First-principles data

| compound | space group | case | functional | remark | result |
|---|---|---|---|---|---|
| Au13Cu2 | P-1 | (110) surface, 7.9 Å film | DFT-HSE06 | - | density of states N(E) averaged over approximately E_F ± 0.2 eV 0.224 states/eV per atom |
| BiSbSeTe2 | Cm | sheet, 2 layers | DFT (LDA) | doubtful | E_vac − E_VBM 5.75 eV |
| Sn7C | P-43m | - | r²SCAN-L | - | V/N 30.1 Å^3/atom |
| Ba2YHfO6 | Fm-3m | neutral missing O atom, 40-atom cell, from the pure elements | DFT-r2SCAN | doubtful | E_form -0.15 eV |
| Ga2Si2O7 | P21/c | - | DFT-HSE06 | - | V/N 11.0 Å^3/atom |
| Ru5Ir6Co | Immm | - | PET-OMat-S (machine-learned potential) | - | lowest ω_opt(Γ) (< 0 if imaginary) 112.1 cm^-1 |
| Sn8GeSi7 | P-4 | neutral interstitial Si, 32-atom cell, from the pure elements | DFT-r2SCAN | - | E_form 3.12 eV |
| Pt2AgGa2 | P4/mbm | (1 0 1) surface, 10.5 Å film | DFT-HSE06 | - | vacuum work function 4.50 eV |
| Ba2Au2Al6Si3 | I4mm | Cd at the Al position (next to 1 Al and 4 Au), 1 in 12 | HSEsol | - | density of states N(E) averaged over approximately E_F ± 0.4 eV 0.274 states/eV per atom |
| Ge5C | P-3m1 | neutral Ge interstitial, 36-atom cell, Ge-rich | DFT-HSE06 | - | E_form 1.18 eV |
| CoRhAs2 | P21/m | - | PET-OMat-S (machine-learned potential) | - | compression modulus 154 GPa |
| Sc2GeTe4 | P-1 | (0 0 1) surface, 6.4 Å film | DFT-PBEsol | - | surface energy per unit area 0.54 J/m² |